Calculations on MgAuZn (space group Pnma) with r2SCAN+rVV10 yield a net magnetization of 0.00 μB/atom. With r2SCAN, we obtain for As1 Sn1 Te3 (space group R3m, #160) a net magnetization of 0.00 μB/atom. Calculations on InSe2 (space group C2/m) with r2SCAN+rVV10 yield a net magnetization of 0.00 μB/atom. With r2SCAN, we obtain for TbCuAl2 (space group Cmcm) (remark: 4f moments left out) a net magnetization of 0.00 μB/atom. Calculations on In1 Li5 Sn1 (space group R3m, #160) with r2SCAN yield a net magnetization of 0.00 μB/atom. With r2SCAN+rVV10, we obtain for ZnHfF6 (space group R-3) a net magnetization of 0.00 μB/atom. With r2SCAN, we obtain for Cu3 Ni5 (space group R3̄m, #166) a net magnetization of 0.34 μB/atom. Calculations on Al2 O6 W1 (space group P3̄1m, #162) with r2SCAN+U yield a net magnetization of 0.00 μB/atom. With r2SCAN, we obtain for Al31 Bi1 N32 (space group P4̄3m, #215) a net magnetization of 0.00 μB/atom. With r2SCAN, we obtain for Mg3 N4 Pa1 (space group P2/c, #13) a net magnetization of 0.12 μB/atom. Calculations on Ga2 Nd3 Ni6 (space group Im3̄m, #229) with r2SCAN (remark: 4f moments left out) yield a net magnetization of 0.00 μB/atom. With r2SCAN, we obtain for Co2 Lu2 N1 P2 (space group C2/m, #12) a net magnetization of 0.33 μB/atom. Calculations on Bi1 Sc6 Se5 (space group C2/m, #12) with r2SCAN yield a net magnetization of 0.00 μB/atom. Calculations on S1 Ta2 (space group P4/nmm, #129) with optB86b-vdW yield a net magnetization of 0.00 μB/atom. Calculations on Ge15 Pd1 Se8 Te8 (space group P1, #1) with r2SCAN yield a net magnetization of 0.00 μB/atom. With r2SCAN, we obtain for Cd1 Hf2 Rh3 (space group P4/mmm, #123) a net magnetization of 0.00 μB/atom. Calculations on Co2 Ni3 (space group R3̄m, #166) with r2SCAN yield a net magnetization of 1.17 μB/atom. With r2SCAN, we obtain for Ca1 In1 Zn2 (space group P6₃/mmc, #194) a net magnetization of 0.00 μB/atom. Calculations on Co16 Ge8 Mo1 Ti7 (space group Fm3̄m, #225) with r2SCAN yield a net magnetization of 0.56 μB/atom. Calculations on Ni2 Pu2 Sn1 (space group P4/mbm, #127) with r2SCAN yield a net magnetization of 0.00 μB/atom. Calculations on Be26 Hg1 Se27 (space group F4̄3m, #216) with r2SCAN yield a net magnetization of 0.00 μB/atom. Calculations on Re2Fe7 (space group C2/m) with r2SCAN yield a net magnetization of 1.84 μB/atom. Calculations on TiSb₃C₈N₈H₂₀F₂₄ (space group P1, #1) with r2SCAN+rVV10 (remark: the magnetic order is undecided) yield a net magnetization of 0.02 μB/atom. With r2SCAN, we obtain for Ca5 In2 Rh1 (space group I4/mcm, #140) a net magnetization of 0.00 μB/atom.